Calculations on the reaction Hf(NMe2)4 → C8H23HfN4* + H* (by C-H scission; Hf(NMe2)4 = tetrakis(dimethylamido)hafnium) at a full inhibitor layer of 1-hexene (bound by BuCHCH2 → C6H11* + ½ H2; 3.4 per nm²), less one molecule per cell, on bare W(110) (1.48 nm² cell, gas at 10 Pa) with transition-state theory on optB88-vdW//r2SCAN+rVV10 (remark: not checked against measurements; with estimated vibrations) yield an activation energy for reaction out of the adsorbed state from the Arrhenius equation at 250 °C of 0.88 eV, a log10 of the surface reaction rate constant relative to the adsorbed state, k in s⁻¹, T = 250 °C of 0.1, a log k$_{b}$ (base 10, backward reaction, s⁻¹) at 250 °C of 6.3 and a log10 of the reaction probability at 250 °C of -9.0. Calculations on tricarbonyl(trimethylenemethane)ruthenium adsorbed on a full inhibitor layer of phenol (bound by phenol + OH* → C6H5O* + H2O; 4.1 per nm²) on amorphous SiO$_{2}$ with 4.1 OH per 100 Å² of surface (1.45 nm² cell) with transition-state theory on r2SCAN+rVV10 (remark: not checked against measurements; one patch of a glass that a learned potential made; the slab has a lower form; with estimated vibrations) yield a log10 of the rate constant for non-dissociative desorption in s⁻¹ at 150 °C of 12.3. Calculations on H2 adsorbed on a full inhibitor layer of C6H6 (bound by C6H6 → C6H5* + ½ H2; 2.6 per nm²) on bare molybdenum(110) (1.54 nm² cell) with r2SCAN+rVV10 yield a difference in cell dipole moment, after minus before adsorption (positive if its positive end points outward) of 0.00 e Å, a Φ(with adsorbate) − Φ(without adsorbate) of 0.00 eV, an adsorption-energy ZPE correction of 0.06 eV and an entropy change upon adsorption within the harmonic approximation, T = 250 °C, p = 1 bar of -80 J/(mol K). Calculations on dicarbonyl(methylcyclopentadienyl)(nitrosyl)molybdenum adsorbed on amorphous WO$_{3}$, OH coverage 4.1 nm⁻² (native WOx model) (1.46 nm² cell) with r2SCAN+rVV10 (remark: one patch of a glass that a learned potential made) yield a shortest adsorbate–surface O–H distance (O of the adsorbate, H of the surface) of 1.95 Å and a Bader net charge of the adsorbate of 0.04 e. Calculations on the reaction MoCl5 → MoCl4* + Cl* at a full inhibitor layer of aniline (bound by aniline + OH* → C6H6N* + H2O; 4.6 per nm²) on ($\bar{1}$11) facet of monoclinic HfO$_{2}$ bearing 2.3 terminal and 2.3 bridging hydroxyl (OH) groups per square nanometer (1.31 nm² cell, gas at 10 Pa) with transition-state theory on optB88-vdW//r2SCAN+rVV10 (remark: not checked against measurements; from a constrained structure, not a true saddle; with estimated vibrations) yield a log10 of the surface reaction rate constant relative to the adsorbed state, k in s⁻¹, T = 400 °C of -35.1. With optB88-vdW//r2SCAN+rVV10, we obtain for the reaction Si-H* + Ru(dmbd)(CO)3 → Si-Ru(CO)3(dmbd·H)* (Ru(dmbd)(CO)3 = tricarbonyl(2,3-dimethylbutadiene)ruthenium) on NH$_{2}$- and H-passivated Si(100)-(2×1) with one of each on every dimer and the NH$_{2}$ groups lined up on a single side of the row (1.18 nm² cell) (remark: r2SCAN+rVV10 missed its lab check on barriers; the saddle may be that of another motion) a surface reaction barrier starting from the adsorbed state of 1.55 eV and an energy of the transition state with respect to the separated reactants of 0.78 eV. With r2SCAN+rVV10, we obtain for RuO4 adsorbed on bare CoSi$_{2}$(111) with the surface stacking sequence Si/Co/Si (1.10 nm² cell) (remark: not checked against measurements) an energy change on adsorption of the intact molecule (negative if bound) of -5.99 eV. With transition-state theory on HSE06-D3(BJ)//r2SCAN+rVV10 (no better than guessing on published processes), we obtain for the initial uptake of tetrakis(dimethylamido)molybdenum with no inhibitor on a-WO$_{3}$ (4.1 OH/nm², model of W native oxide) vs. a-SiO$_{2}$ (4.1 OH/nm²) (precursor at 10 Pa) (remark: r2SCAN+rVV10 missed its lab check on sticking probabilities; first steps on ideal surfaces, not a film's selectivity; one patch of a glass that a learned potential made; the slab has a lower form; this approach missed its lab check on selectivity; uptake on SiO2 may be too high) a log10 of the uptake rate on oxidised W over that on SiO$_{2}$ at 150 °C of 0.0, a log10 of the uptake rate on oxidised W over that on SiO$_{2}$ at 250 °C of 0.0 and a log10 of the uptake rate on oxidised W over that on SiO$_{2}$ at 350 °C of 0.0. With optB88-vdW//r2SCAN+rVV10, we obtain for the reaction [C11H19O2]* + Mo(CO)6 → [C11H19O2]Mo(CO)5* + CO at a full inhibitor layer of 2,2,6,6-tetramethyl-3,5-heptanedione (enol) (bound by Hthd → C11H19O2* + ½ H2; 1.7 per nm²) on clean (100)-oriented TiN surface (1.78 nm² cell) (remark: not checked against measurements; from a constrained structure, not a true saddle) an energy of the transition state with respect to the separated reactants of 1.80 eV. With r2SCAN+rVV10, we obtain for the reaction MoCl5 → MoCl4* + Cl* at a full inhibitor layer of butanethiol (bound by BuSH → C4H9S* + H*; 4.4 per nm²) on bare NiSi(010) slab cut from the Pnma cell with b as its shortest edge (1.13 nm² cell) (remark: not checked against measurements; the adsorbed precursor is ionized, so this holds only at about one per cell; the slab has a lower form) a surface reaction barrier starting from the adsorbed state of 1.54 eV. With transition-state theory on r2SCAN+rVV10, we obtain for the reaction C4H7O2* + H2O → nPrCOOH + OH* at a full inhibitor layer of butanoic acid (bound by nPrCOOH + NH2* → C4H7O2* + NH3; 4.3 per nm²) on amorphous Si$_{3}$N$_{4}$ surface with 4.3 NH$_{2}$ nm⁻² and 4.3 NH nm⁻² (1.16 nm² cell, gas at 10 Pa) (remark: this method missed its lab check on layers' densities and losses; its edge-sharing tetrahedra may be unusually reactive; one patch of a glass that a learned potential made; the slab has a lower form; with estimated vibrations) a −k$_{B}$ d ln k$_{des}$/d(1/T) of the gaseous product at 250 °C of 0.50 eV, a log10 of the attempt frequency for desorption of the volatile product in s⁻¹ at 250 °C of 17.6 and a common logarithm of k$_{des}$ in s⁻¹ for the volatile product at 250 °C of 12.7. With r2SCAN+rVV10, we obtain for the reaction C3H9OSi* + H2 → C3H10OSi + H* at a full inhibitor layer of (dimethylamino)trimethylsilane (bound by SiMe3(NMe2) + H* → SiC3H9* + C2H7N; 2.8 per nm²) on wurtzite CoO(0001) with 5.7 bridging OH per nm² (a model of cobalt's native oxide) (1.40 nm² cell) a length of the H-Co bond created by the reaction, measured in the product of 1.59 Å. With transition-state theory on r2SCAN+rVV10, we obtain for (cyclopentadienyl)tris(dimethylamido)hafnium adsorbed on a full inhibitor layer of benzenethiol (bound by PhSH → C6H5S* + ½ H2; 1.9 per nm²), less one molecule per cell, on bare Ru(0001) (1.57 nm² cell) (remark: not checked against measurements; the inhibitors move aside, over an unknown barrier; with estimated vibrations) an activation energy for molecular desorption from the Arrhenius equation at 250 °C of 2.30 eV, a log10 of the pre-exponential factor for molecular desorption in s⁻¹ at 250 °C of 23.9, a log10 of the rate constant for non-dissociative desorption in s⁻¹ at 150 °C of -3.6, a log10 of the rate constant for non-dissociative desorption in s⁻¹ at 250 °C of 1.7 and a log10 of the rate constant for non-dissociative desorption in s⁻¹ at 350 °C of 5.2. With r2SCAN+rVV10, we obtain for the reaction O-H* + Ru(EtCp)2 → O-Ru(EtCp)* + EtCpH (Ru(EtCp)2 = bis(ethylcyclopentadienyl)ruthenium) at a full inhibitor layer of acetic acid (bound by AcOH + OH* → C2H3O2* + H2O; 4.1 per nm²), less one molecule per cell, on a-MoO$_{3}$ with 4.1 OH/nm² (Mo native oxide model) (1.46 nm² cell) (remark: not checked against measurements; a structure isn't fully relaxed; one patch of a glass that a learned potential made; the reference layer relaxed to a lower form) an E(adsorbed products) − E(separated reactants) of -0.09 eV and a ΔE, separated reactants → separated products of 1.47 eV. Calculations on MoCl5 adsorbed on a full inhibitor layer of FC6H4NH2 (bound by FC6H4NH2 + OH* → C6H5NF* + H2O; 3.6 per nm²), less one molecule per cell, on amorphous Al2O3 with 7.2 OH per nm² (1.11 nm² cell) with r2SCAN+rVV10 (remark: one patch of a glass that a learned potential made; the slab has a lower form) yield a shortest adsorbate–surface Cl–H distance (Cl of the adsorbate, H of the surface) of 2.39 Å, a shortest molybdenum–nitrogen distance, from the molecule to an inhibitor of 2.37 Å, a shortest adsorbate–surface Cl–Al distance (Cl of the adsorbate, Al of the surface) of 2.38 Å, a precursor Mo height above the top non-hydrogen atom of the undisturbed layer of -2.3 Å and a Bader net charge of the adsorbate of -0.98 e. With RPBE//r2SCAN+rVV10, we obtain for tetraisopropoxohafnium adsorbed on bare Co(0001) (1.47 nm² cell) (remark: not checked against measurements) an energy change on adsorption of the intact molecule (negative if bound) of 1.14 eV. Calculations on the reaction C4H12NOSi* + H2 → C4H13NOSi + H* at a full inhibitor layer of bis(dimethylamino)dimethylsilane (bound by SiMe2(NMe2)2 + H* → SiC4H12N* + C2H7N; 1.9 per nm²) on model Ru native oxide: disordered RuO$_{2}$ overlayer on Ru(0001), 3.8 OH per nm² (1.57 nm² cell) with r2SCAN+rVV10 (remark: one patch of a glass that a learned potential made; the reference surface relaxed to a lower form; the surface rearranged as it relaxed) yield a d$_{TS}$(H–O) of the bond formed in the reaction of 2.19 Å, a transition-state distance of the cleaved H-H bond of 0.76 Å, a shorter of the two scissile oxygen–ruthenium bond distances at the transition state of 1.95 Å, an oxygen–ruthenium distance in the transition state for the longer of the two such bonds broken in the reaction of 3.20 Å, a lower bound on the imaginary frequency of the transition state of 61 cm-1 and a ZPE correction to E$_{TS}$ (reference: separated reactants) of 0.09 eV. Calculations on the reaction Zr(NMe2)4 → Zr(NMe2)3* + NMe2* (Zr(NMe2)4 = tetrakis(dimethylamido)zirconium) at a full inhibitor layer of butanethiol (bound by BuSH + OH* → C4H9S* + H2O; 3.0 per nm²), less one molecule per cell, on m-ZrO$_{2}$($\bar{1}$11) hydroxylated with 4.5 bridging OH nm⁻² (1.33 nm² cell, gas at 10 Pa) with transition-state theory on optB88-vdW//r2SCAN+rVV10 (remark: not checked against measurements; a lower path may exist; from a constrained structure, not a true saddle; the rate leaves out the wait in a deeper state, so may be far too fast; the top may be a constrained point on the way into the layer; the top of the way in, as none of the reaction's own was located; with estimated vibrations) yield a log10 of the surface reaction rate constant relative to the adsorbed state, k in s⁻¹, T = 250 °C of 7.0. Calculations on the reaction Ru(Et-chd)* + H2 → Ru(H2)* + Et-chd (with the co-reactant's H-H bond parted) on amorphous Ta2O5 with 4.7 OH per nm², carrying the product of Ru(PhEt)(Et-chd) → RuC8H12* + C8H10* (and then C8H10 leaves to the gas) (1.27 nm² cell, gas at 10 Pa) with transition-state theory on rev-vdW-DF2//r2SCAN+rVV10 (remark: not checked against measurements; a barrierless path may exist; a higher saddle may lie on the way; a lower path may exist; includes a rearrangement of the surface; one patch of a glass that a learned potential made; the precursor's own reaction is doubtful; the slab has a lower form) yield an activation energy for reaction out of the adsorbed state from the Arrhenius equation at 250 °C of 1.45 eV and a log10 of the surface reaction rate constant relative to the adsorbed state, k in s⁻¹, T = 250 °C of -0.7. With rev-vdW-DF2//r2SCAN+rVV10, we obtain for the reaction [C4H9S]* + Ta(NtBu)(NMe2)3 → NMe2* + [C4H9S]Ta(NtBu)(NMe2)2* (Ta(NtBu)(NMe2)3 = (tert-butylimido)tris(dimethylamido)tantalum) at a full inhibitor layer of butanethiol (bound by BuSH → C4H9S* + ½ H2; 6.1 per nm²), less one molecule per cell, on bare Cu(111) (1.48 nm² cell) (remark: not checked against measurements; a higher saddle may lie on the way; a surface atom is drawn up, over an unknown barrier; an inhibitor lifts off the surface, over an unknown barrier; an unconfirmed saddle; includes a rearrangement of the surface; the top may be a constrained point on the way into the layer) an energy of the transition state with respect to the separated reactants of 1.76 eV and a surface reaction barrier starting from the adsorbed state of 2.35 eV. Calculations on the reaction O-H* + MoF6 → O-MoF5* + HF on Si0.5Ge0.5(100), with OH on each dimer's Si and H on its Ge, on alternate sides of the row (1.22 nm² cell) with rev-vdW-DF2//r2SCAN+rVV10 (remark: r2SCAN+rVV10 missed its lab check on barriers; an electron probably moves on adsorption; one random arrangement of the alloy) yield a surface reaction barrier starting from the adsorbed state of 0.63 eV. With optB88-vdW//r2SCAN+rVV10, we obtain for the reaction MoO2Cl2 → MoOCl2* + O* at a full inhibitor layer of butanethiol (bound by BuSH → C4H9S* + ½ H2; 6.5 per nm²) on clean (110)-oriented NiAl surface (0.92 nm² cell) (remark: not checked against measurements; from a constrained structure, not a true saddle; includes a rearrangement of the surface; the inhibitors move aside, over an unknown barrier; the top may be a constrained point on the way into the layer) an energy of the transition state with respect to the separated reactants of 1.17 eV and a transition-state destabilization by the inhibitor (positive if raised), inhibited minus uninhibited surface at their respective best sites of 2.97 eV. Calculations on the reaction O-H* + Ru(PhEt)(Et-chd) → O-Ru(PhEt)(Et-chd·H)* (Ru(PhEt)(Et-chd) = (1-ethyl-1,4-cyclohexadiene)(ethylbenzene)ruthenium) on a-Si$_{2}$N$_{2}$O (NH$_{2}$: 1.7 nm⁻², OH: 3.4 nm⁻², NH: 3.4 nm⁻²) (1.18 nm² cell, gas at 10 Pa) with transition-state theory on rev-vdW-DF2//r2SCAN+rVV10 (remark: this method missed its lab check on sticking probabilities; a lower path may exist; its edge-sharing tetrahedra may be unusually reactive; one patch of a glass that a learned potential made; the slab has a lower form) yield an activation energy for reaction out of the adsorbed state from the Arrhenius equation at 250 °C of 1.50 eV, a log10 of the surface reaction rate constant relative to the adsorbed state, k in s⁻¹, T = 250 °C of -2.3, a log k$_{b}$ (base 10, backward reaction, s⁻¹) at 250 °C of 5.5 and a log10 of the site-normalised forward rate (s⁻¹) at 250 °C, reverse step neglected of -9.5.